At the SCAN0 level, AlBiO4 (Cmmm) shows a calculated band gap of 2.35 eV.
At the r2SCAN+SOC level, Al₃RuTa₂ (#194) shows a calculated band gap of 0.00 eV.
At the HSE06 hybrid DFT level, KAgInCl6 (C2) shows a calculated band gap of 0.00 eV.
At the DFT-LDA level, Cu₆NiPt (#123) shows a calculated band gap of 0.00 eV.
At the r2SCAN meta-GGA level, Ga₄SSb₂Sn (#42) shows a calculated band gap of 0.00 eV.
At the HSE06 hybrid DFT level, a thin film exposing the (110) face of AuCaPtSr (approximately 8 Å thick) shows a calculated band gap of 0.00 eV.
According to r2SCAN+D3(BJ), a sheet of LuSbI6 (C2) (2 layers) has a calculated band gap of 2.85 eV.
According to HISS, the (010) surface of Ga2AlBAs4 (Cm) (3.8 Å film) has a calculated band gap of 2.53 eV.